Simulation summary

Pb$_{3}$S$_{2}$Se (space group I4/mmm), at 1 GPa
functional: SCAN+rVV10
calculated direct gap E$_{g}$,dir: 0.431 eV

Hg$_{2}$Zn$_{2}$Se$_{3}$Te (space group Cm), on the lattice of Cd2Zn2Se3Te
functional: r2SCAN meta-GGA
remark: without LO-TO splitting
ω$_{max}$(Γ): 213 cm^-1

DyIrSi$_{3}$ (space group I4mm), +1% uniaxial strain along [100]
functional: PBEsol+SOC
calculated bandgap: 0.00 eV

Hg$_{3}$Zn$_{2}$S$_{5}$ (space group Imm2)
functional: AM05
remark: doubtful: it includes the strain energy of another functional's geometry
enthalpy of formation: -0.37 eV atom⁻¹

Ga$_{3}$AlPSb$_{3}$ (space group Cm), +2% biaxial strain in the (010) plane
functional: r2SCAN meta-GGA
longest Ga bond length in the first coordination shell: 2.741 Å
ε$_{⊥}$ (normal to the (010) plane): -0.985 %

GaAlAs$_{2}$ (space group P3m1), +1.5% biaxial strain in the (0001) plane, other dimensions held
functional: r2SCAN+D3(BJ)
E$_{strain}$: 5.964 meV/atom
mean biaxial stress (tension positive): 2.719 GPa

Ag$_{2}$CdSiS$_{4}$ (space group Pmn2$_{1}$), +0.8% biaxial strain in the (010) plane
functional: DFT (PBEsol)
mean atomic volume: 21.6 Å3/atom

NbVAu2 (space group P4/mmm), +0.75% biaxial strain in the (110) plane
functional: DFT (PBEsol)
mean density of states in a window of roughly ±0.2 eV centred on E$_{F}$: 1.102 states/eV per atom
avg. Fermi velocity v$_{F}$: 3.546 10⁵ m/s
E$_{strain}$: 1.915 meV/atom
mean biaxial stress (tension positive): 2.410 GPa

Hg7S4Te3 (space group R3m)
functional: DFT (PBEsol)
lowest zone-center optical phonon frequency (negative if imaginary): 13.38 cm^-1

BiSb$_{3}$Te$_{4}$S$_{2}$ (space group Pm)
functional: r2SCAN+D3(BJ)
conduction-band effective mass: 0.10 m₀

Ba$_{2}$Y$_{2}$O$_{5}$ (space group C2/m), -1.5% uniaxial strain along [100]
functional: r2SCAN meta-GGA
mean atomic volume: 17.3 Å3/atom

MnFe3Ag2Al6 (space group I4mm)
functional: DFT (PBEsol)
enthalpy of formation: -0.27 eV atom⁻¹

MgCdZn2Se4 (space group R3m)
functional: r2SCAN meta-GGA
enthalpy of formation: -0.96 eV atom⁻¹

ZnYSn$_{2}$ (space group P4/mmm)
functional: HSEsol
G$_{Hill}$: 24.98 GPa
Hill-averaged Young's modulus: 67.12 GPa
C11: 96.33 GPa
C12: 67.88 GPa
C13: 52.36 GPa
C33: 106.2 GPa

MoRu (space group P2$_{1}$/m)
functional: r2SCAN meta-GGA
mean atomic volume: 14.7 Å3/atom

CrSn2 (space group I4/mmm)
functional: vdW-DF3-opt1
mean density of states in a window of roughly ±0.4 eV centred on E$_{F}$: 0.618 states/eV per atom